tetragonal LaRuCoB2 [I-4m2, tetragonal] | PBEsol | density of electronic states g(E) within roughly 0.4 eV on either side of the Fermi level: 0.483 states/eV per atom
tetragonal TaCu [P4/nmm, tetragonal], (101) slab, 10.4 Å thick film | PBEsol | density of electronic states g(E) within roughly 0.2 eV on either side of the Fermi level: 0.790 states/eV per atom
Nb4C2SiGe [P-6m2], (11-20) surface, 6.4 Å film | PBEsol | surface formation energy: 2.65 J/m2
FeIr2Pt, (100) slab, thickness of about 8 Å, with substitution of the outermost Fe by Mn | HSE06 | density of electronic states g(E) within roughly 0.2 eV on either side of the Fermi level: 0.517 states/eV per atom | spin polarization near EF: -6.60 % | maximum spin magnetic moment on a single atom: 4.390 μB
tetragonal MnCo5 [P4/mmm, tetragonal], (110) slab, 3.4 Å thick film | HSE06 | calculated band gap: 0.00 eV
Ti4Ta2CoNi [P4/mmm] | RPA@r2SCAN | formation energy referenced to the P4/mmm phases of Ti2TaNi and Ti2TaCo: 8.399 meV per atom
In3GaAl3P7 [Cm], neutral In vacancy (site 3 of 3), 42-atom cell | HSE06 | calculated maximum gap around the Fermi energy: 1.128 eV | calculated E_LUMO − E_HOMO: 0.000 eV
orthorhombic TaMn2Co3 [Cmmm, orthorhombic], (010) slab, 6.2 Å thick film | r2SCAN (remark: doubtful) | work function: 4.71 eV
Cd2HgSeTe2 [Cmc21] | PET-OMat-S (machine-learned potential) | cell volume per atom: 34.4 Å³/atom
orthorhombic PdNi2B [Cmcm, orthorhombic], (001) slab, 13.3 Å thick film | HSE06 | work function: 4.11 eV
tetragonal ordered Sr0.75Ca0.25S [P4/mmm, tetragonal], (110) slab, 5.9 Å thick film | AM05 | calculated direct band gap: 2.740 eV
tetragonal NbCrN [P4/nmm, tetragonal], P_N defect, site fraction 1/8 | r2SCAN+SOC | density of electronic states g(E) within roughly 0.4 eV on either side of the Fermi level: 0.380 states/eV per atom
orthorhombic lead(IV) sulfide (PbS2) [Pnnm, orthorhombic], (100) slab, 10.8 Å thick film | HISS | calculated band gap: 1.40 eV
tetragonal PtPdNi6 [P4/mmm, tetragonal], Co_Pd defect, site fraction 1/4 | r2SCAN | lattice constant a: 3.606 angstrom | cell length c: 7.201 angstrom | average distance from the dopant site to its 12 nearest neighbors: 2.501 angstrom | volume change per atom: -0.954 %
tetragonal ordered W1.5Mo1.5Pt [P4mm, tetragonal] | r2SCAN+rVV10 | density of electronic states g(E) within roughly 0.4 eV on either side of the Fermi level: 0.755 states/eV per atom
orthorhombic Ca2CoNi3As4 [C222, orthorhombic], Fe_Ni defect (4-fold site), site fraction 1/9 | PBEsol | density of electronic states g(E) within roughly 0.4 eV on either side of the Fermi level: 0.593 states/eV per atom | spin polarization near EF: -3.04 % | net spin magnetisation per cell: 3.913 μB | maximum spin magnetic moment on a single atom: 1.275 μB
Ni5InP [P4/mmm], S substituting for P, 1 in 4 | r2SCAN+SOC (remark: doubtful: the average over energy may be far from the value at the Fermi level itself, and can even change the other way) | density of electronic states g(E) within roughly 0.4 eV on either side of the Fermi level: 0.408 states/eV per atom
orthorhombic CuGe2P3 [Imm2, orthorhombic], neutral O_i defect, simulation box of 30 atoms | BEEF-vdW | density of electronic states g(E) within roughly 0.4 eV on either side of the Fermi level: 0.097 states/eV per atom
tetragonal VRh3Ga2 [P4/mmm, tetragonal] | r2SCAN | calculated band gap: 0.00 eV
orthorhombic La2PtNi3As4 [C222, orthorhombic], Ag_Ni defect (5-fold site), site fraction 1/9 | r2SCAN | lattice constant a: 6.190 angstrom | length of lattice vector b: 6.146 angstrom | cell length c: 9.547 angstrom | average distance from the dopant site to its 5 nearest neighbors: 2.633 angstrom | volume change per atom: 2.580 %
cubic cerium(IV) oxide, (111) slab, 9.3 Å thick film | r2SCAN-L (remark: doubtful: it includes the strain energy of another functional's geometry) | surface formation energy: 0.78 J/m2 [experiment: CeO2 (Fm-3m): mean surface energy 0.86 J/m² (surface enthalpy, hydrated surface, averaged over facets, calorimetry on nanoparticles)]
rhombohedral barium bismuthate, Mg_Bi defect (site 1 of 2), site fraction 1/6 | SG4 | calculated maximum gap around the Fermi energy: 0.472 eV | calculated E_LUMO − E_HOMO: 0.000 eV
monoclinic Zr2TiSe3Te3 [Cm, monoclinic], nanosheet, thickness 1 layer | r2SCAN+D3(BJ)+SOC (remark: doubtful: it includes the strain energy of another functional's geometry) | E_form: -1.12 eV per atom
monoclinic RuCo2NiAl4 [C2, monoclinic], Cu_Ni defect, site fraction 1/4 | vdW-DF2 | density of electronic states g(E) within roughly 0.4 eV on either side of the Fermi level: 0.396 states/eV per atom